DFT results

- Cu on the Si site at the (011) twin boundary in MnP-type NiSi, one segregated atom for every 0.66 nm² of boundary: PBEsol (remark: not checked against measurements) lowest segregation energy, referenced to a substitutional site in bulk NiSi (negative values favour segregation) 0.10 eV